| compound | symmetry | measured | theory | lattice constant a [Å] | lattice constant c [Å] |
|---|---|---|---|---|---|
| Cr5B3 | I4/mcm | a = 5.46 Å (Cr5B3 type) | revPBE+D3 | 5.368 | 9.819 |